At the PBE0-D3(BJ) level, the gas-phase reaction ZnHCl → ZnH + Cl shows a d(Zn-Cl) to the leaving ligand in the reactant of 2.084 Å, a total Wiberg-Mayer bond index to the leaving ligand of 0.40, a relaxed force constant of the cleaved bond, before cleavage of 253 N/m, a q_Bader(LG), reactant (LG = leaving group) of -0.60 e and a De (frozen fragment geometries) of 461 kJ/mol.
According to PBE0-D3(BJ), the gas-phase reaction ZnCl(OMe) → Zn(OMe) + Cl has a d(Zn-Cl) to the leaving ligand in the reactant of 2.065 Å, a total Wiberg-Mayer bond index to the leaving ligand of 0.52, a relaxed force constant of the cleaved bond, before cleavage of 270 N/m, a q_Bader(LG), reactant (LG = leaving group) of -0.56 e and a De (frozen fragment geometries) of 438 kJ/mol.